compound; symmetry; theory; frequency of the lowest Γ-point optical mode (negative values denote imaginary frequencies) [cm-1]
Ru2PtNi; Pmmm, no. 47; SG4; 136.0